DFT results

ordered Mg0.375Cd0.625S0.75Se0.25 [#8], neutral interstitial Mg (Mg_i), 32-atom supercell by HSE06 => calculated largest energy gap near the Fermi level 1.499 eV, calculated E_LUMO − E_HOMO 1.499 eV
RbNa2AuO2 [#58], Li substituting for Na (LiNa), 1 out of 16 by HSE06 => calculated largest energy gap near the Fermi level 3.500 eV, calculated E_LUMO − E_HOMO 3.500 eV